First-principles data

Y4CN (Imma)
functional: HSE06
average DOS within approximately ±0.4 eV of the Fermi level: 0.503 states/eV per atom

Au1 Ca1 Sn1 Y1 (#216)
functional: HSE06
average DOS within approximately ±0.4 eV of the Fermi level: 0.320 states/eV per atom
VRH shear modulus G: 31.75 GPa
Young's modulus (Voigt–Reuss–Hill average): 80.96 GPa
elastic constant C11: 96.72 GPa
elastic constant C12: 41.60 GPa
elastic constant C44: 34.89 GPa

Sn1 Ti2 (#194), Lu_Ti center (11-fold site), doped with 25% lutetium
functional: rMS-RPBEl
average DOS within approximately ±0.4 eV of the Fermi level: 0.963 states/eV per atom

Ni12AlAgCu2 (P-1)
functional: PBEsol
remark: doubtful: it relaxed to a cell whose proportions differ from the given one's by over 8%
average DOS within approximately ±0.4 eV of the Fermi level: 1.299 states/eV per atom
DOS spin polarization near EF: -41.63 %
maximum atom-resolved spin moment: 0.484 Bohr magnetons
formation energy referenced to the C2/m phases of Ni6AgCu and Ni6AlCu: 1.476 meV/atom